{"compound": "the gas-phase dissociative electron attachment e⁻ + C5F12 → CF3CF2CFCF2CF3 + F⁻", "system": "parent molecule: perfluoropentane", "method": "r2SCAN-D4//ωB97X-D3(BJ)", "remark": "not checked against measurements", "E_th (thermochemical, 0 K) [eV]": 1.38}
{"compound": "gas-phase dissociative electron attachment e⁻ + Co(C2Me2)(CO)(NO) → Co(CO)(NO)⁻ + MeC≡CMe", "system": "C2Me2: 2-butyne", "method": "r2SCAN-D4//ωB97X-D3(BJ)", "remark": "not checked against measurements", "E_th (thermochemical, 0 K) [eV]": 0.64}
{"compound": "reaction SiH(OSiH3)(g) + e⁻ → Si(OSiH3)(g) + H⁻(g)", "method": "r2SCAN-D4//ωB97X-D3(BJ)", "remark": "not checked against measurements", "E_th (thermochemical, 0 K) [eV]": 2.33}
{"compound": "the gas-phase dissociative electron attachment e⁻ + HfCpMe3 → HfMe3 + Cp⁻", "method": "B2GP-PLYP-D3(BJ)//ωB97X-D3(BJ)", "remark": "not checked against measurements", "E_th (thermochemical, 0 K) [eV]": 3.05}
{"compound": "the gas-phase dissociative ionization e⁻ + TaF2Cl3 → TaFCl3⁺ + F + 2 e⁻", "method": "ωB97M-V//ωB97X-D3(BJ)", "remark": "not checked against measurements", "E_th (thermochemical, 0 K) [eV]": 12.84}
{"compound": "the gas-phase dissociative electron attachment e⁻ + ZrFCl3 → ZrCl3 + F⁻", "method": "r2SCAN-D4//ωB97X-D3(BJ)", "remark": "not checked against measurements", "E_th (thermochemical, 0 K) [eV]": 3.24}
{"compound": "the gas-phase ion-pair formation e⁻ + SiMe3(vinyl) → SiMe2(vinyl)⁺ + CH3⁻ + e⁻", "method": "CCSD(T)//ωB97X-D3(BJ)", "remark": "not checked against measurements", "E_th (thermochemical, 0 K) [eV]": 10.00}
{"compound": "ionizing collision of an electron with a free SO2Br2 molecule producing SO2Br + Br⁺ + 2e", "method": "CCSD(T)//ωB97X-D3(BJ)", "remark": "not checked against measurements", "E_th (thermochemical, 0 K) [eV]": 13.48}
{"compound": "fragmentation of a free BiI molecule into atomic bismuth and the I⁻ anion upon electron capture", "method": "B2GP-PLYP-D3(BJ)//ωB97X-D3(BJ)", "remark": "not checked against measurements", "E_th (thermochemical, 0 K) [eV]": -0.74}
{"compound": "the gas-phase dissociative ionization e⁻ + SbF2 → SbF + F⁺ + 2 e⁻", "method": "B2GP-PLYP-D3(BJ)//ωB97X-D3(BJ)", "remark": "not checked against measurements", "E_th (thermochemical, 0 K) [eV]": 21.84}
{"compound": "gas-phase ion-pair formation e⁻ + Cu(NH2)(acac) → Cu(acac)⁺ + NH2⁻ + e⁻", "system": "acac: acetylacetonato", "method": "r2SCAN-D4//ωB97X-D3(BJ)", "remark": "not checked against measurements", "E_th (thermochemical, 0 K) [eV]": 9.46}
{"compound": "gas-phase dissociative electron attachment e⁻ + SiBr(NMe2)3 → Si(NMe2)3 + Br⁻", "method": "ωB97M-V//ωB97X-D3(BJ)", "remark": "not checked against measurements", "E_th (thermochemical, 0 K) [eV]": 1.18}
{"compound": "gas-phase dipolar dissociation e⁻ + Zn(O2CH) → Zn⁺ + O2CH⁻ + e⁻", "method": "PBE0-D3(BJ)//ωB97X-D3(BJ)", "remark": "not checked against measurements", "E_th (thermochemical, 0 K) [eV]": 8.05}
{"compound": "dissociative electron attachment to gas-phase NHBr2 giving NHBr⁻ (a weakly bound complex of fragments) + Br", "method": "PBE0-D3(BJ)//ωB97X-D3(BJ)", "remark": "not checked against measurements", "E_th (thermochemical, 0 K) [eV]": 0.08}
{"compound": "the gas-phase dissociative electron attachment e⁻ + Rh(OH) → Rh + OH⁻", "method": "ωB97M-V//ωB97X-D3(BJ)", "remark": "not checked against measurements; a ground state's spin is unsure; an atom's spin-orbit lowering may be too small", "E_th (thermochemical, 0 K) [eV]": 1.51}
{"compound": "F-loss channel forming RuH2⁻ in DEA to gaseous RuH2F", "method": "ωB97M-V//ωB97X-D3(BJ)", "remark": "not checked against measurements; a species has a lower, rearranged form", "E_th (thermochemical, 0 K) [eV]": 3.14}
{"compound": "gas-phase electron-impact dissociative ionization AlCl2(OH2) + e⁻ → H2O⁺ + AlCl2 + 2e⁻", "method": "PBE0-D3(BJ)//ωB97X-D3(BJ)", "remark": "not checked against measurements", "E_th (thermochemical, 0 K) [eV]": 13.22}
{"compound": "O-loss channel forming SbBr⁻ in DEA to gaseous SbOBr", "method": "CCSD(T)//ωB97X-D3(BJ)", "remark": "not checked against measurements", "E_th (thermochemical, 0 K) [eV]": 2.90}
{"compound": "gas-phase ion-pair formation e⁻ + SiCpCl2 → SiCpCl⁺ + Cl⁻ + e⁻", "method": "CCSD(T)//ωB97X-D3(BJ)", "remark": "not checked against measurements", "E_th (thermochemical, 0 K) [eV]": 7.17}
{"compound": "gas-phase dissociative electron attachment e⁻ + CdMe2 → CdMe + CH3⁻", "method": "r2SCAN-D4//ωB97X-D3(BJ)", "remark": "not checked against measurements", "E_th (thermochemical, 0 K) [eV]": 2.56}
{"compound": "gas-phase dissociative electron attachment e⁻ + Se(NH2)(OiPr) → Se(NH2) + OiPr⁻", "method": "PBE0-D3(BJ)//ωB97X-D3(BJ)", "remark": "not checked against measurements", "E_th (thermochemical, 0 K) [eV]": 0.54}
{"compound": "the gas-phase ion-pair formation e⁻ + ZrCpF3 → ZrF3⁺ + Cp⁻ + e⁻", "method": "PBE0-D3(BJ)//ωB97X-D3(BJ)", "remark": "not checked against measurements", "E_th (thermochemical, 0 K) [eV]": 10.27}
{"compound": "the gas-phase dissociative ionization e⁻ + WO2(OiPr)2 → WO(OiPr)2 + O⁺ + 2 e⁻", "method": "ωB97M-V//ωB97X-D3(BJ)", "remark": "not checked against measurements", "E_th (thermochemical, 0 K) [eV]": 20.58}
{"compound": "ZrF⁻ + OH channel of dissociative attachment to ZrF(OH) in the gas phase", "method": "r2SCAN-D4//ωB97X-D3(BJ)", "remark": "not checked against measurements; a ground state's spin is unsure", "E_th (thermochemical, 0 K) [eV]": 4.70}
{"compound": "the gas-phase dissociative electron attachment e⁻ + RuCl2Br → RuClBr⁻ + Cl", "method": "PBE0-D3(BJ)//ωB97X-D3(BJ)", "remark": "not checked against measurements", "E_th (thermochemical, 0 K) [eV]": -0.01}
{"compound": "the gas-phase dissociative ionization e⁻ + As(iPr)Cl2 → As(iPr)Cl⁺ + Cl + 2 e⁻", "method": "r2SCAN-D4//ωB97X-D3(BJ)", "remark": "not checked against measurements", "E_th (thermochemical, 0 K) [eV]": 11.25}
{"compound": "PtCl(CO)⁻ + CO⁺ ion-pair channel of gas-phase PtCl(CO)2 under electron impact", "method": "ωB97M-V//ωB97X-D3(BJ)", "remark": "not checked against measurements; unsure, as CCSD(T) disagrees", "E_th (thermochemical, 0 K) [eV]": 11.69}
{"compound": "the gas-phase dissociative electron attachment e⁻ + SiF(NH2)2 → SiF(NH2) + NH2⁻", "method": "r2SCAN-D4//ωB97X-D3(BJ)", "remark": "not checked against measurements", "E_th (thermochemical, 0 K) [eV]": 2.09}
{"compound": "gas-phase dissociative ionization e⁻ + Ir(EtCp)(C2H4) → Ir(EtCp)⁺ + C2H4 + 2 e⁻", "method": "PBE0-D3(BJ)//ωB97X-D3(BJ)", "remark": "not checked against measurements", "E_th (thermochemical, 0 K) [eV]": 9.32}
{"compound": "formation of the CoCl2⁺/Br⁻ ion pair in electron collisions with free CoCl2Br molecules", "method": "B2GP-PLYP-D3(BJ)//ωB97X-D3(BJ)", "remark": "not checked against measurements", "E_th (thermochemical, 0 K) [eV]": 8.55}
{"compound": "ionizing collision of an electron with a free AsClBr molecule producing AsBr + Cl⁺ + 2e", "method": "B2GP-PLYP-D3(BJ)//ωB97X-D3(BJ)", "remark": "not checked against measurements", "E_th (thermochemical, 0 K) [eV]": 15.96}
{"compound": "the gas-phase dissociative electron attachment e⁻ + SiMe2Et → SiMe2 + C2H5⁻", "method": "ωB97M-V//ωB97X-D3(BJ)", "remark": "not checked against measurements", "E_th (thermochemical, 0 K) [eV]": 2.63}